Simulation summary

- reaction MoH2Cp2* → MoH2(cyclo[CCHCHCHCH])(Cp)* + H* on Si-terminated Mo3Si(110): RPBE//rev-vdW-DF2 (remark: this method puts whole depositions too far uphill) reaction energy (each species adsorbed separately) -0.96 eV